Q: What does PBEsol give for La3PS2 (Immm) (using the Y3PS2 cell parameters) (remark: without LO-TO splitting)?
A: The highest optical phonon frequency at Γ is 346 cm^-1.